Calculated properties

Ca5Au2Ge (I4/mcm); r2SCAN meta-GGA; plasma frequency: 1.91 eV; rms Fermi velocity: 3.26 ×10⁵ m/s; resistivity times mean free path: 47.8 ×10⁻¹⁶ Ω m²; lowest plasma frequency: 1.86 eV; highest plasma frequency: 1.93 eV; resistivity times mean free path along best axis: 46.6 ×10⁻¹⁶ Ω m²
In2CrTiF8 (P-1); r2SCAN+U+rVV10; elastic constant (C11): 63.2 GPa; elastic constant (C12): 23.3 GPa; elastic constant (C13): 35.4 GPa; elastic constant (C22): 72.8 GPa; elastic constant (C23): 32.0 GPa; elastic constant (C33): 58.8 GPa
NaBaNpBr6 (No. 163); r2SCAN+U; energy above hull: 44 meV/atom; density: 4.28 g/cm³
Sr3Hf2VO9 (No. 12); HSE06 hybrid DFT; sizes of the largest moments within atomic spheres (V): 0.77 μB
CaY4S4 (C2/m); r2SCAN meta-GGA; interband ε2 (0.5 eV): 39; interband ε2 (0.75 eV): 35; interband ε2 (1 eV): 19; interband ε2 (1.25 eV): 19; interband ε2 (1.5 eV): 17; interband ε2 (2 eV): 7.5
ScTiPd4 (Cmcm); r2SCAN meta-GGA; mean interband ε2 from 800 to 2500 nm: 34
TiNb3C4 (Cmmm); r2SCAN meta-GGA (remark: metallic, and in good metals electrons carry most of the heat); electronic thermal conductivity by Wiedemann Franz at 300 K: 32 W/(m K); bulk over shear modulus: 1.42; longitudinal sound speed: 9.08 km/s; transverse sound speed: 5.47 km/s; mean sound speed: 6.05 km/s; Debye temperature: 811 K; minimum lattice thermal conductivity: 2.3 W/(m K)
La2IrAgAu (P4/nmm); r2SCAN meta-GGA; states at Fermi level with spin-orbit coupling: 0.56 per eV per atom
Sc2ZnGa (No. 123); r2SCAN meta-GGA; formation energy: -0.55 eV/atom
Ag3Ga2Al (No. 59); r2SCAN meta-GGA; mean Bader basin volume (Ag): 18.4 Å³; mean Bader basin volume (Ga): 16.5 Å³; mean Bader basin volume (Al): 12.1 Å³
BiPd2Te2 (No. 194); r2SCAN+rVV10; bulk modulus: 59 GPa
Li2PdI6 (No. 162); r2SCAN+rVV10; nearest neighbours (Pd–I): 2.71 Å; nearest neighbours (Li–I): 2.90 Å
Pt2TiAl (No. 47); r2SCAN meta-GGA; formation energy: -1.04 eV/atom
CaVMnP2 (No. 119); r2SCAN meta-GGA; unscreened plasma energy of free electrons: 2.27 eV; least unscreened plasma energy over polarisations: 1.88 eV; lowest plasmon: 6.39 eV; sunlight absorbed by an opaque piece: 58 %; daylight through a 10 nm film: 33 %; width of hyperbolic range: 0.00 eV
U4Tc7Ge6 (Im-3m); r2SCAN meta-GGA; density: 12 g/cm³
Y3Co2B2N3 (No. 139); r2SCAN meta-GGA; shear modulus: 122 GPa; Young's modulus: 303 GPa; Poisson ratio: 0.25; density: 6.26 g/cm³; hydrostatic bulk modulus: 199 GPa; universal anisotropy index: 0.08
Ba3Pd4As4 (C2/m); r2SCAN meta-GGA; interband ε2 (0.5 eV): 35; interband ε2 (0.75 eV): 26; interband ε2 (1 eV): 17; interband ε2 (1.25 eV): 14; interband ε2 (1.5 eV): 12; interband ε2 (2 eV): 7.5
Rb2Li2ThTe4 (No. 12); r2SCAN+rVV10; band centre from the valence band top (filled shells, Te 5s): -9.62 eV; electrons per atom (filled shells, Te 5p): 4.9; band centre from the valence band top (filled shells, Te 5p): -1.23 eV
FrRb2TaTe4 (I-42m); r2SCAN meta-GGA; r2SCAN gap without the coupling: 1.61 eV
ScHfPSe (No. 160); r2SCAN meta-GGA; elastic constant (C11): 177 GPa; elastic constant (C12): 59.4 GPa; elastic constant (C13): 72.5 GPa; elastic constant (C33): 198 GPa; elastic constant (C44): 67.7 GPa; elastic constant (C14): -16.0 GPa
HfZr2O (No. 52); r2SCAN meta-GGA; permittivity at 633 nm (ε1): 3.7; permittivity at 633 nm (ε2): 20
Sc3Ir5Si2 (P4/mbm), 193Ir Mössbauer spectrum; r2SCAN meta-GGA; mean isomer shift against Ir metal: 0.32 mm/s
LiTlZn2O4 (No. 121); r2SCAN meta-GGA; elastic constant (C11): 114 GPa; elastic constant (C12): 94.4 GPa; elastic constant (C13): 90.4 GPa; elastic constant (C33): 131 GPa; elastic constant (C44): 46.6 GPa; elastic constant (C66): 52.0 GPa
ZrPdAl2 (No. 62); r2SCAN meta-GGA; mean Bader charge (Zr): 1.37 e; mean Bader charge (Pd): -2.41 e; mean Bader charge (Al): 0.52 e
CdCoFeF6 (No. 102); r2SCAN+U; mean Bader basin volume (Cd): 14.2 Å³; mean Bader basin volume (Co): 9.5 Å³; mean Bader basin volume (Fe): 10.0 Å³; mean Bader basin volume (F): 13.9 Å³
Ga2Sn2Bi (No. 127); r2SCAN+rVV10; states at Fermi level with spin-orbit coupling: 0.41 per eV per atom
Cu3(PO4)F3 (No. 146); r2SCAN meta-GGA; distance to the next valence band of its spin: 0.00 eV
Sc12Co6Ag (No. 204); r2SCAN meta-GGA; electrons per atom (filled shells, Sc 3d): 1.9; band centre from the Fermi level (filled shells, Sc 3d): -1.44 eV; electrons per atom (filled shells, Co 3d): 8.0; band centre from the Fermi level (filled shells, Co 3d): -1.92 eV; electrons per atom (filled shells, Ag 4d): 9.7; band centre from the Fermi level (filled shells, Ag 4d): -5.04 eV
MgAg12In3 (P4/mmm); r2SCAN meta-GGA; mean interband ε2 from 800 to 2500 nm: 24
Ti3CuAl2C (Fd-3m); r2SCAN meta-GGA; field gradient Vzz (C): -0.47 ×10²¹ V/m²; field gradient's asymmetry (C): 0.00
BiCrO4F (C2/m); r2SCAN meta-GGA; electrons per atom (filled shells, Bi 6s): 1.8; band centre from the valence band top (filled shells, Bi 6s): -7.38 eV; electrons per atom (filled shells, Bi 6p): 1.0; band centre from the valence band top (filled shells, Bi 6p): -4.15 eV; electrons per atom (filled shells, Cr 3d): 3.9; band centre from the valence band top (filled shells, Cr 3d): -3.73 eV
Cm(CN2)F (No. 63); r2SCAN shifted to the HSE06 gap; onset of direct absorption at 1 per μm: 4.55 eV; calculated onset above band gap: 0.45 eV; onset of direct absorption at 10 per μm: 4.77 eV; direct absorption at 589 nm: 0.00 per μm; efficiency of an ideal solar cell 0.5 μm thick by direct absorption: 0.0 %